First-principles data

With VASP (PBEsol, Makov-Payne), we obtain for threefold vacancy beside Mg in HfO2, 6 nm on 3 nm of SiO2 a binding energy (BE) of 1.79 eV, a memory window ΔV_th of 2.90 V, a log₁₀(retention time/s) of 3.87 and a log10 of the erase time in seconds of -3.50.